Simulation summary

Formula	Symmetry	System	Functional	Remark	Result
reaction Hf(NH2)Cp2* → Hf(NH2)(Cp)* + (Cp)* on Hf/N-terminated HfN(100)	-	-	RPBE//rev-vdW-DF2	this method puts whole depositions too far uphill	reaction energy (each species adsorbed separately) -0.74 eV
substitutional Mn at a lattice site 0.8 Å below the stepped Ru(10-15) surface	-	-	RPBE on rescaled rev-vdW-DF2 geometries	the same calculation in rev-vdW-DF2 missed its lab check on pure metals; its moment differs between functionals, so its structure may too	substitution energy (Mn taken from a free Mn atom, Ru returned to solid Ru) -3.55 eV; segregation energy (from the like site 3.9 Å deep, negative if this site is favored) -0.30 eV
H interstitial near the Al2O3/Al0.25Ga0.75N(0001) interface	-	5.1 Å into the amorphous Al2O3 from interface 1, the Ga face, (0001), of Al0.25Ga0.75N against Al2O3, bonded to 1 O at charge +1, bonded to 2 Al at charge -1	HSE06	one site in one model; its depth differs with its charge	net spin moment (charge state -1) 0.00 μB; length of the H atom's shortest bond, to Al (charge state -1) 1.710 Å; intrinsic atomic orbital (IAO) charge of the H atom (charge state -1) -0.29 e
O_S near the interface of monolayer MoS2 capped with amorphous HfO2	-	2.1 Å into the monolayer MoS2 from interface 1, at a site bonded to 3 Mo	HSE06+D3(BJ)	one site in one model	net spin moment (charge state 0) 0.00 μB; length of the O atom's shortest bond, to Mo (charge state 0) 2.046 Å; intrinsic atomic orbital (IAO) charge of the O atom (charge state 0) -0.67 e
alpha-aluminum(III) oxide	R-3c	substitutional Mn on the Al site, charge -1, spin 5/2, about C3 symmetry, nucleus: Mn with 6 O at 1.99 to 2.21 Å, part of the defect and with the most spin	PBEsol on HSE06 geometries	-	net spin on the atom (in its Voronoi cell) 4.439 electrons
amorphous Ga-Zn-O with Ga:Zn = 5:1	-	Ga atom (with a share of the trapped electrons; neighbours O at 1.88, 1.95 and 1.97 Å; nearest metal Ga at 2.41 Å; 2.88 Å from the defect) at interstitial H (charge -1; as a hydroxyl; nearest metals Ga at 2.5 Å, Zn at 2.5 Å, Ga at 2.6 Å, Ga at 2.7 Å and Ga at 2.9 Å)	r²SCAN	such values missed their lab check; a learned potential made the glass; metals trap two of the electrons	quadrupole coupling C_Q of ⁷¹Ga -25.9 MHz; field-gradient asymmetry η 0.52
reaction Ru(CO)4* → Ru(CO)3* + CO* on Ru/Si-terminated CsCl-type RuSi(110) precovered with 6.2 CH3 per nm²	-	0.97 nm² cell	optB88-vdW//rev-vdW-DF2	the same calculation in rev-vdW-DF2 missed its lab check on clean surfaces' barriers; the surface itself rearranges; an adsorbed state may be short-lived; the layer rearranges into a higher form than its reference, and a lower one may exist; no saddle, as the path falls straight to the products; the top lies below the separated reactants or products	energy of the proposed path's top above the adsorbed reactant -0.10 eV
isolated Co adatom on Cu(100) with 25% Ir in the top layer	-	-	transition-state theory on r²SCAN+rVV10	not checked against measurements; the adatom is partly embedded, or the surface buckles under it; the added element's arrangement is assumed	rate per path of hopping in the easiest direction (25 °C) 6300 s⁻¹; rate per path of hopping in the easiest direction (100 °C) 370000 s⁻¹; rate per path of hopping in the easiest direction (250 °C) 3.9e+07 s⁻¹; rate per path of hopping in the easiest direction (400 °C) 5.2e+08 s⁻¹
amorphous In-Ga-Zn-O (In:Ga:Zn = 1:4:1)	-	O atom (bonded to 1 In and 2 Ga; to 2 In and 1 Ga without the defect; 2.58 Å from the defect) at an O vacancy holding two H (charge 0; as two H on metals; the missing O was bonded to 3 Ga; nearest metals Ga at 2.1 Å, Ga at 2.3 Å, Ga at 2.9 Å, Zn at 3.0 Å and Ga at 3.2 Å)	r²SCAN	such values missed their lab check; a learned potential made the glass; includes a lasting rearrangement of the glass	quadrupole coupling C_Q of ¹⁷O 3.36 MHz; field-gradient asymmetry η 0.53
tin-doped GeO2 in the rutile (P42/mnm) structure (Sn on 4.17% of Ge sites, 1.5×10²¹ Sn atoms per cm³)	-	periodic array of neutral dopants, at the undoped r2SCAN lattice, no spin-orbit coupling	TASK on r²SCAN geometries	not checked against measurements	number of free carriers per dopant in the host's bands 0.00
amorphous In-Ga-O with In:Ga = 3:1	-	O atom (bonded to 4 In; to 3 In without the defect; 3.70 Å from the defect) at interstitial H (charge -1; as H on metal; nearest metals In at 1.8 Å, In at 2.1 Å, In at 2.3 Å, In at 2.8 Å and In at 3.5 Å)	r²SCAN	such values missed their lab check; a learned potential made the glass; usually not the lowest form at this charge	quadrupole coupling C_Q of ¹⁷O -2.67 MHz; field-gradient asymmetry η 0.78
α-quartz SiO2(0001) at a coverage of 9.7 F nm⁻²	-	etch step (*O)2SiF2 + HF(g) + H2O(g) → (*O)SiF3 + *OH + H2O(g) (HF breaking the Si-O back bond, with H2O as the proton's relay), 1.44 nm² cell	r²SCAN+rVV10	a state may be no true minimum; one edge is a state of the slab's back	highest occupied level of the slab (after the step, with any gaseous product gone, relative to vacuum) -9.24 eV; lowest unoccupied level of the slab (after the step, with any gaseous product gone, relative to vacuum) -2.69 eV
gallium monoarsenide	F-43m	full screw dislocation, Burgers vector 1/2⟨110⟩, line along ⟨110⟩, lowest core structure found, dipole array with cores 20 Å apart	dielectric-dependent r²SCAN hybrid on r²SCAN geometries	the same calculation in HSE06 missed its lab check	highest filled level above the bulk valence band (with a bulk gap of 1.37 eV) 0.13 eV; lowest empty level above the bulk valence band (with a bulk gap of 1.37 eV) 1.21 eV
gallium mononitride	-	substitutional Mg on the Ga site neighboring substitutional Fe on the Ga site, charge -1, spin 5/2, about Cs symmetry, nucleus: Ga with 4 N at 1.91 to 1.96 Å, 3.21 Å from the atom with the most spin, mean of 2 alike	HSE06	the isotropic part lacks core polarization	isotropic ⁶⁹Ga hyperfine coupling a 6.54 MHz; axial ⁶⁹Ga hyperfine coupling b (A∥ = a + 2b) 0.86 MHz
amorphous In-Zn-O with In:Zn = 1:5	-	O atom (bonded to 4 Zn; 2.85 Å from the defect) at an O vacancy holding two H (charge 0; as two H on metals; the missing O was bonded to 2 In and 2 Zn; nearest metals Zn at 2.1 Å, Zn at 2.1 Å, In at 2.2 Å, In at 2.8 Å and Zn at 3.2 Å)	r²SCAN	not checked against measurements; a learned potential made the glass; with the core hole its sign may differ	initial-state O 1s binding-energy shift (relative to its element's mean in the defect-free film) 0.00 eV; initial-state O 1s binding-energy shift (relative to the same atom without the defect) 0.01 eV
reaction Rh(EtCp)(cod)* + O* → Rh(EtCp)* + cyclo[CH(O)CH2CH2CHCHCH2CH2CH]* on Rh(100)	-	cod: 1,5-cyclooctadiene	harmonic transition-state theory on rev-vdW-DF2	this method missed its lab check on barriers; an adsorbed state has a lower form, perhaps behind a barrier; only an estimate, as no saddle converged	log10 of the forward rate constant in s⁻¹ (200 °C, per site at unit coverages) -22.1; log10 of the forward rate constant in s⁻¹ (300 °C, per site at unit coverages) -15.9; log10 of the forward rate constant in s⁻¹ (400 °C, per site at unit coverages) -11.5